Calculated properties

a mean-field microkinetic model on RPBE//rev-vdW-DF2 (worse than guessing on published processes) run on Ir-on-Ir(211) thermal ALD with a CpIr(ethylene)2 half-cycle followed by the N2H4 half-cycle, doses: 10 Pa for 2 s then 100 Pa for 10 s, with 5 s purges (remark: this model missed its lab check; every site acts as a step edge in the model; the precursor already loosens a ligand as it lands; the model has no sink for the precursor's carbon, so any that stays limits growth; self-limited growth, with solid C favoured) finished: net Ir growth per cycle (100 °C) = 3.3 atoms/nm²